DFT results

- Rb<sub>3</sub>Mn<sub>2</sub>Br<sub>7</sub> [I4/mmm]: r2SCAN+U+rVV10 fit to orders, Monte Carlo T_N from exchange constants fitted to spin-configuration energies 51 K
- Mn<sub>3</sub>Fe<sub>5</sub>Co<sub>8</sub> [Pm-3m]: r2SCAN meta-GGA volume 11.5 Å³ per atom
- BeSiN<sub>2</sub> [Pmc2<sub>1</sub>]: r2SCAN meta-GGA total magnetic moment per atom 0.00 Bohr magnetons per atom
- KCu<sub>2</sub>VS<sub>4</sub> [P-42m]: DFT (PBE) mass density 2.66 g/cm3, energy relative to competing phases 31 meV/atom, cohesive energy E<sub>c</sub> 4.00 eV/atom
- Lu5Nb3Ir6B4 [Pmmm]: r2SCAN meta-GGA total magnetic moment per atom 0.00 Bohr magnetons per atom
- BiNBr<sub>3</sub> [F222]: r2SCAN meta-GGA formation energy from the elements -0.66 eV/atom
- Fe<sub>2</sub>MnAl [Fm-3m]: r2SCAN meta-GGA computed energy band gap 0.00 eV
- RbCd<sub>4</sub>P<sub>3</sub> [P4/mmm]: r2SCAN+rVV10 mass density 5.24 g/cm3, energy relative to competing phases 24 meV/atom, cohesive energy E<sub>c</sub> 2.36 eV/atom